DFT results

Crystal  Functional  Valence offset (film less substrate) [eV]  Conduction offset (film less substrate) [eV]
Ag3AsS4(110)/K2PtCl6(100) interface  r2SCAN+rVV10 with HSE06 band edges  0.67  -0.67
AlInAs2(100) [zincblende (110)]/BaS3(001) interface  r2SCAN+rVV10 with HSE06 band edges  1.42  0.36
ZnTe(110)/monoclinic Al2O3(100) interface  r2SCAN+rVV10 with HSE06 band edges  2.45  -2.15
ScAl3N4(010) [wurtzite (11-20)]/CaF2(111) interface  r2SCAN+rVV10 with HSE06 band edges  4.30  -0.15